Computed values

Formula & Case & Functional & Remark & Result \\
\hline
aqueous Si-N acid hydrolysis of Si(NH₂)₃-NHSiF₃ (SiN cluster model) with H₃O⁺ & 3 further explicit waters, etchant at 1 mol/L, associative path & ωB97M-V/C-PCM//B3LYP-D4 & this method missed its lab check & ΔG‡ of TS4 measured from the separated reactants at 25 °C (step with 3 H transfers) -17.1 kJ mol⁻¹; relative Gibbs energy of intermediate 4 (adduct, 25 °C, separated reactants taken as zero) -104.7 kJ mol⁻¹; Gibbs energy of the fifth transition state relative to the separated reactants (Si-N breaks and H transfer, 25 °C) 3.6 kJ/mol; G(product complex) − G(separated reactants) at 25 °C -106.4 kJ mol⁻¹ \\
the gas-phase dissociation Ru(O2CH)3 → Ru(O2CH)2 + O2CH & - & ωB97M-V//ωB97X-D3(BJ) & not checked against measurements & BDE(0 K) 3.32 eV \\
Si₂N₂O (amorphous) & reaction Si-N + H2 → Si-H + H-N of one molecule with one Si-N bond, lowest found in a search over such bonds & rev-vdW-DF2 on r2SCAN+rVV10 geometries & barely checked against measurements; a learned potential made the glass; probably about 0.2 eV too low, to judge by coupled cluster on molecules & ETS (vs. free gas + empty glass) 1.21 eV \\
amorphous Al2O3 with 7.2 OH per nm² & reaction OH* + FC6H4NH2 → C6H5FN* + H2O, 1.11 nm² cell, gas at 10 Pa & transition-state theory on r2SCAN+rVV10 & this method missed its lab check on sticking probabilities; one patch of a glass that a learned potential made; the slab has a lower form & log10 of the net rate per site in s⁻¹ at 150 °C, ignoring competing reactions -4.7; log10 of the net rate per site in s⁻¹ at 250 °C, ignoring competing reactions -2.8; log10 of the net rate per site in s⁻¹ at 350 °C, ignoring competing reactions -2.7; log10 of the net rate per site in s⁻¹ at 450 °C, ignoring competing reactions -2.5 \\
one Sb atom on free-standing monolayer 1T-TiS2 with one S vacancy in the upper face & - & r2SCAN+rVV10 & not checked against measurements & through-sheet diffusion barrier from above, starting at the landing site 3.09 eV; penetration barrier from below, relative to the landing site 2.31 eV \\
4H-SiC(0001), with one H on each top Si atom, after adsorbing 4.1 HF per nm² & 0.98 nm² cell & r2SCAN+rVV10 & a rebuilt layer, which a real surface needn't reach; on the hexagonally stacked one of this polytype's two terraces; this method missed its lab check on level shifts & surface-modification-induced change in vacuum level relative to the electrostatic potential at the slab center 0.40 eV \\
isolated slab with 8 metal-atom layers built from bulk ferroelectric Pca21 Hf₀.₅Zr₀.₅O₂ in the (011) orientation & polar axis c, Hf and Zr in alternate planes, with 3 HCl taken up on each face per 37 Å² cell & one-shot HSE06 on r2SCAN+rVV10 orbitals and geometries & not checked against measurements & energy of the parent bulk crystal relative to the bulk monoclinic (P21/c) phase 66.1 meV per cation \\
MgSiO₃ (amorphous) & reaction Mg-O + H2O → Mg-OH + H-O of one molecule with one Mg-O bond, at one 3.04 Å bond picked as typical, with the attacked Mg bonded to 5 O, and the leaving O to 2 Si at angles of 77° and 149° to the bond & r2SCAN+rVV10 & this method missed its lab check on reaction energies; a learned potential made the glass; other bonds change too; the search is unsure in glasses with a metal; the attacked bond doesn't fully break; counted from a lower form of the glass & ΔGr (T = 25 °C, pi = 1 bar for every gas) 1.25 eV; ΔGr (T = 400 °C, pi = 1 bar for every gas) 1.87 eV; ΔGr (T = 900 °C, pi = 1 bar for every gas) 2.66 eV \\